Computed values

LDA predicts that Au substituting for In in corundum-type In2O3 (R-3c) (1 in 12) (remark: doubtful: it includes the strain energy of another functional's geometry) has an energy of substitution of 5.53 eV.